Calculations on a (11-20)-oriented surface of BiHfSbZr (space group P-3m1, trigonal) (film thickness 10.3 Å) with r2SCAN yield a vacuum work function of 3.97 eV.
Calculations on SmTl (space group Pm-3m) with r2SCAN yield an electronic density of states near the Fermi level (within about 0.4 eV) of 2.514 states/eV per atom, a spin polarisation of the electronic states near the Fermi level of 79.63 % and a largest on-site spin moment of 5.740 Bohr magnetons.
With r2SCAN, we obtain for a (100)-oriented surface of FeZr3 (space group Cmcm, orthorhombic) (film thickness 4.9 Å) a vacuum work function of 3.29 eV.
With PBEsol, we obtain for Ge3Lu3Ru2 (space group Cmcm, orthorhombic) a formation energy per atom of -0.78 eV/atom.
With r²SCAN+SOC, we obtain for the (010) surface of Ba2CaAg2S4 (space group C2/m) (4.0 Å film) (remark: doubtful: it includes the strain energy of another functional's geometry) a γ_surf of 0.51 J/m2.
With r²SCAN+rVV10, we obtain for a (100)-oriented surface of Cd2HgTe3 (space group Pmn21, orthorhombic) (film thickness 6.9 Å) a VBM depth below vacuum of 5.32 eV.
Calculations on a neutral missing Si atom (site 5 of 5) in CSi5 (space group Cmc21, orthorhombic) (60-atom simulation cell) with r2SCAN yield a mean radial displacement of the defect's first coordination shell (positive outward) of -0.298 Å and a max. displacement of host atoms of 0.510 Å.
Calculations on neutral Hf on the Pt site in Hf2PtS6 (space group P-3m1, trigonal) (36-atom supercell, elemental reference states) with r²SCAN+D3(BJ) yield a formation energy E_f of -3.18 eV.
Calculations on a (010)-oriented surface of CN2VZr2 (space group Imm2, orthorhombic) (film thickness 6.7 Å) with AM05 yield an electronic density of states near the Fermi level (within about 0.2 eV) of 0.336 states/eV per atom, a spin polarisation of the electronic states near the Fermi level of 17.49 % and a largest on-site spin moment of 0.698 Bohr magnetons.
Calculations on CaCu2La2O6 (space group I4/mmm, tetragonal) with PBEsol yield a lowest optical phonon frequency at Γ (imaginary shown as negative) of 53.80 cm^-1.
Calculations on a (11-20)-oriented surface of InSTi2 (space group R3m, rhombohedral) (film thickness 10.0 Å) with BEEF-vdW yield an electronic density of states near the Fermi level (within about 0.2 eV) of 0.786 states/eV per atom.
With vdW-DF-C09, we obtain for a (110)-oriented surface of HfZn8 (space group I4/mmm, tetragonal) (film thickness 11.7 Å) a γ_surf of 1.68 J/m2.
Calculations on Fe substituting for Mg in GeMg2O4 (space group Fd-3m, cubic) (sublattice concentration 1/16) with PBEsol (remark: doubtful) yield a theoretical max. energy gap near EF of 0.964 eV. When GeMg2O4 (spinel, Fd-3m) is measured, the optical gap is 5.1 eV (film, spectroscopic ellipsometry).
With HSE06, we obtain for Sc4Bi4Te3Se (space group I4mm) (remark: doubtful: it includes the strain energy of another functional's geometry) an energy of mixing ΔE_mix (reference states: ScBiTe and ScBiSe, both in space group P4/nmm) of 13.53 meV atom⁻¹.
With PBEsol, we obtain for Ba2BrClN6 (space group Pm, monoclinic) a theoretical band gap of 3.98 eV.
With HSE06, we obtain for tetragonal N3Nb4 an electronic density of states near the Fermi level (within about 0.4 eV) of 0.310 states/eV per atom.